DFT results

When Cs2RbLaCl6 (space group C2/m) is calculated with r2SCAN+rVV10 shifted to the HSE06 gap, the refractive index at long wavelengths is 1.60, the electronic permittivity is 2.56, the refractive index at 589 nm is 1.62, the birefringence at long wavelengths is 0.010, the birefringence at 589 nm is 0.011 and the Abbe number is 46.
When Tl3BSe3 (space group P2_1/m) is calculated with r2SCAN+rVV10 shifted to the HSE06 gap, the refractive index at long wavelengths is 3.01, the electronic permittivity is 9.05, the refractive index at 589 nm is 3.70, the birefringence at long wavelengths is 0.344, the birefringence at 589 nm is 0.657 and the onset of direct absorption at 1 per μm is 1.86 eV.
When antiferroelectric NaCN is calculated with r2SCAN shifted to the HSE06 gap, the refractive index at long wavelengths is 1.53, the electronic permittivity is 2.34, the refractive index at 589 nm is 1.55, the birefringence at long wavelengths is 0.232, the birefringence at 589 nm is 0.243 and the Abbe number is 48. Experiment gives NaCN (B1, Fm-3m) a refractive index of 1.452 (at 589 nm).
We ran r2SCAN+rVV10 shifted to the HSE06 gap on Tl2AgScCl6 (space group R-3) and found that its refractive index at long wavelengths is 1.96, its electronic permittivity is 3.86, its refractive index at 589 nm is 2.01, its birefringence at long wavelengths is 0.029, its birefringence at 589 nm is 0.032 and its Abbe number is 27.